r2SCAN with spin-orbit coupling gives cadmium metaborate [P6$_3$] a r2SCAN+SOC band gap of 4.17 eV.
r2SCAN with spin-orbit coupling gives PbAsO$_3$Cl [R$\bar{3}$] a r2SCAN+SOC band gap of 3.16 eV.
r2SCAN with spin-orbit coupling predicts that CuAu-ordered copper aluminum selenide [P$\bar{4}$m2] has a r2SCAN+SOC band gap of 1.34 eV. As measured, CuAlSe2 (chalcopyrite, I-42d) has a band gap of 2.67 eV.
r2SCAN with spin-orbit coupling predicts that Rb2GeTeO6 [R3] has a r2SCAN+SOC band gap of 3.50 eV.
r2SCAN with spin-orbit coupling predicts that ZnAu$_2$I$_4$ [I4$_1$/a] has a r2SCAN+SOC band gap of 2.00 eV.
r2SCAN with spin-orbit coupling predicts that Be3ZnPo2Te2 [Pm] has a r2SCAN+SOC band gap of 1.31 eV.